First-principles data

When N2 adsorbed on fluorinated α-Al2O3(0001), with 15.3 bridging F per nm² (coverage 0.73 per nm², intact) is calculated with r²SCAN+rVV10, the shortest non-bonded adsorbate N to surface F distance is 3.05 angstrom and the maximum change in N–N bond length upon adsorption is 0.000 angstrom.